First-principles data

Task: estimate the r²SCAN result for AuBiRb2 (space group Cmcm).
Answer: ΔE_f -0.52 eV atom⁻¹